Calculated properties

When Ni4Sr3BaSi4 (I4mm) (ε_biax = +2.25% in the (100) plane) is calculated with optPBE-vdW, the mean density of states in a window of roughly ±0.4 eV centred on E_F is 0.717 states/eV per atom and the mean in-plane stress (negative in compression) is 1.238 GPa.
When TaNbCSn (P-3m1) is calculated with PBEsol, the B_0 is 184 GPa.